First-principles data

r²SCAN + SOC + a Boltzmann size-effect model run on Ta in Im-3m, no grain boundaries, completely diffuse surface scattering, orientation average finished: 295 K resistivity of a 5 nm-thick film = 18.7 μΩ cm, 295 K resistivity of a 10 nm-thick film = 16.5 μΩ cm, 295 K resistivity of a 20 nm-thick film = 15.4 μΩ cm, 295 K resistivity of a 50 nm-thick film = 14.8 μΩ cm